DFT results

Compound; Space group; Theory; Remark; LaY2Sc3O9–LaBi2Sc3O9 mixing energy (Cm endmembers as reference) [meV per atom]
LaYBiSc3O9; Cm; WC; doubtful: it includes the strain energy of another functional's geometry; -2.315